Computed values

compound  symmetry  system  theory  Λ$_{median}$ of heat-carrying phonons [nm]  median phonon group velocity (heat-carrying modes) [km s⁻¹]  median relaxation time of heat-carrying phonons [ps]
barium calcium titanium oxide BaCaTi$_2$O$_6$  Amm2  300 K  r2SCAN  16  3.4  5.2
calcium magnesium selenide CaMgSe$_2$  R-3m  600 K  r2SCAN  6.5  2.6  2.9